Computed values

According to HSE06+D3, SeO2 (space group Pmc21) (+3% uniaxial strain along [010]) has a computed direct gap Eg,dir of 5.559 eV.
At the PBEsol level, hexagonal MoSi₂C₃ (space group P6₃mc, hexagonal) shows an atomic volume of 11.1 Å³ per atom.
At the WC level, triclinic ZnScTlSSe₃ (space group P1, triclinic) shows a computed direct gap Eg,dir of 1.165 eV.
At the HSE06+D3(BJ) level, PtTiNb2S8 (space group P3m1) (+2.4% biaxial strain in the (0001) plane) shows a computed bandgap energy of 0.00 eV.
According to LDA, tetragonal Pd₂AgGa (space group I4/mmm, tetragonal) (remark: doubtful: it includes the strain energy of another functional's geometry) has a formation energy from the elements of -0.41 eV per atom.
According to HSE06, tetragonal CaPdAu₆ (space group I4/mmm, tetragonal) has a computed bandgap energy of 0.00 eV.
According to MS-B86bl, tetragonal MgYZr₂C (space group P4/mmm, tetragonal) has a formation energy from the elements of -0.30 eV per atom.
According to PBEsol, orthorhombic Ni₆TaSb (space group Cmmm, orthorhombic) (remark: without LO-TO splitting) has a highest phonon wavenumber at q = 0 (without LO–TO splitting) of 272 cm⁻¹.